Task: estimate the DFT (PBEsol) result for RbLaTiO4 (I4mm).
Answer: formation energy -2.97 eV per atom

Q: What does DFT (PBE) give for CoPdGe (P3m1)?
A: The net magnetic moment is 0.35 μB per atom.

Task: estimate the MACE-MPA-0 (machine-learned potential) result for CdIn2HfO6 (P-6m2).
Answer: formation energy -1.95 eV per atom

Q: What does DFT (PBE) give for a 2D sheet of CrOCl?
A: The mean electron effective mass is 0.97 electron masses.

Q: What does DFT (PBE) give for PtNi3GeSi3 (Pm) ([010]–[100] shear strain: +3%)?
A: The density of states within about 0.2 eV of the Fermi level is 0.337 states/eV per atom, the energy relative to the unstrained cell is 3.960 meV/atom and the shear stress is 3.083 GPa.

Q: What does r2SCAN meta-GGA give for monoclinic BaBiO3 (C2/m) ([100]–[010] shear strain: +3.38%) (remark: doubtful)?
A: The shortest distance from Ba to its first shell of neighbours is 2.709 Å.

Q: What does DFT (PBEsol) give for NiAgCu2 (R-3m)?
A: The volume is 12.5 Å³ per atom.

Task: estimate the SevenNet-0+D3(BJ) (machine-learned potential) result for Cs2CdS2O6 (R-3m) (remark: without LO-TO splitting).
Answer: highest zone-center phonon frequency 921 cm⁻¹

Q: What does rev-vdW-DF2 give for CuSnO2 (P4/nmm)?
A: The density of states within about 0.2 eV of the Fermi level is 0.380 states/eV per atom.

Task: estimate the MACE-MPA-0 (machine-learned potential) result for YHfZr2 (P3m1).
Answer: formation energy 0.06 eV per atom

Q: What does HSE06@PBE give for CdZn2Te3 (P63mc)?
A: The calculated band gap is 1.73 eV.

Task: estimate the DFT (PBE) result for a 2D sheet of CdPbO2 (remark: doubtful).
Answer: electron affinity 2.40 eV

Q: What does DFT-LDA give for CsK2 (P63/mmc) (-2% biaxial strain parallel to (0001))?
A: The density of states within about 0.4 eV of the Fermi level is 0.825 states/eV per atom and the mean in-plane stress, positive in tension is -0.171 GPa.

Q: What does BLYP give for CaFe2ZrO6 (R32) (remark: doubtful: it includes the strain energy of another functional's geometry)?
A: The formation energy is -2.29 eV per atom.

Task: estimate the DFT-LDA result for Ge4Si5C3 (P3m1) (under an applied pressure of 4 GPa) (remark: doubtful).
Answer: density of states within about 0.4 eV of the Fermi level 0.129 states/eV per atom

Task: estimate the MACE-MPA-0 (machine-learned potential) result for GeSiN2O (Cm) (-1.5% biaxial strain parallel to (001)).
Answer: volume 12.8 Å³ per atom